First-principles data

When orthorhombic TaNb₂W₁₃ [Amm2] is calculated with SG4 (remark: doubtful: it includes the strain energy of another functional's geometry), the mixing energy relative to Ta₃W₁₃ and Nb₃W₁₃ in the Amm2 structure is 1.354 meV per atom.